Simulation summary

Crystal; Space group; Case; Functional; Isomer shift at Ir nuclei with respect to a metallic Ir absorber [mm/s]
IrNb₈; Fmmm, #69; 193Ir Mössbauer spectrum; r²SCAN; 1.52